DFT results

Σ99 (771)[1-10] symmetric tilt grain boundary in fcc Cu, extension normal to the interface at 0 K, in-plane cell vectors frozen, 66-site bicrystal, minimum width 2.5 Å, interfaces 12 Å apart, 450 eV kinetic energy cutoff, strain relative to the solute-free bicrystal length, tensile stress positive | RPBE (remark: a lower structure of the boundary exists; a rearranged structure's, as it has already given way in part) | σnn(ε = 9%) 6.6 GPa | σnn(ε = 12%) 9.8 GPa | σnn(ε = 15%) 12.7 GPa | σnn(ε = 18%) 14.9 GPa | σnn(ε = 19.5%) 15.7 GPa | σnn(ε = 20.25%) 16.0 GPa